DFT results

O vacancy near the SiO2/4H-SiC(11-20) interface, 3.0 Å into the amorphous SiO2 from interface 2, at a site bonded to 2 Si, Fermi level at the VBM of 4H-SiC, against O2 molecules / HISS (remark: one site in one model; not checked against measurements) / formation energy, charge state +2 5.25 eV / formation energy, charge state +1 6.30 eV / formation energy, charge state 0 6.09 eV
ferroelectric orthorhombic hafnia, diffusion of interstitial F, path: the lowest for long-range travel along one line, charge -1 / DFT-r2SCAN (remark: not checked against measurements) / migration energy barrier 0.82 eV / migration volume (positive if pressure raises the barrier) 0.2 Å^3 / dE_m/dε for in-plane biaxial strain, (001) plane (ε > 0 in tension) 52 meV/% / dE_m/dε (uniaxial stress ∥ [100], tensile ε > 0) 19 meV/%
gas-phase ion-pair formation e⁻ + InMe2(SiH3) → InMe(SiH3)⁺ + CH3⁻ + e⁻ / B2GP-PLYP-D3(BJ)//ωB97X-D3(BJ) (remark: not checked against measurements) / thermochemical onset at 0 K 8.47 eV
diamond cubic Si (space group Fd-3m), Ta on Si's site, charge -1, 2 unpaired electrons, no free-carrier scattering, 1e20 defects/cm³ / HSE06 (partly with r²SCAN force constants) + T-matrix and Boltzmann transport (remark: the same calculation in r2SCAN missed its lab check on dopants that give free carriers; leaves out scattering by the defect's spin or reorientation; from a small supercell, whose images affect the defect strongly) / drop in κ_lat at T = 300 K 68 % / increase in thermal resistivity at 300 K 12 m K/kW
Ta (space group Im-3m), interstitial O / r²SCAN + defect scattering theory / specific residual resistivity (dilute limit) 4.55 μΩ cm per at.%
bare NiSi(010), in the setting Pnma, whose b is the shortest axis, Cl atom (bonded to B, and to Si of the surface) of intact adsorbed BCl3, coverage 0.89 per nm² / RPBE ΔSCF on r²SCAN+rVV10 geometries (remark: its lab check passed, but had no case like this; the thin slab distorts; the surface is metastable, as it has a lower form; at best metastable, as a reacted form is lower) / binding energy of the Cl 2p3/2 photoemission line (zero at the Fermi level, calibrated using one measured line) 199.44 eV
180° wall with an (100) wall plane in the polar o-phase (Pca2_1) of ZrO2, with the tetragonal pattern kept and the polar layers in register, under +2% biaxial strain normal to the polar axis / r²SCAN+rVV10 (remark: not checked against measurements) / computed energy gap (of a single domain, on the supercell's k-mesh) 4.40 eV / computed energy gap (with the walls, on the supercell's k-mesh) 4.39 eV / ΔE_VBM relative to a single domain -0.01 eV / ΔE_CBM (vs. single domain) -0.02 eV
CH3NH* → CH3* + NH* on Cu(111) / r²SCAN+rVV10//rev-vdW-DF2 (remark: not checked against measurements) / energy of reaction with all species adsorbed separately 0.24 eV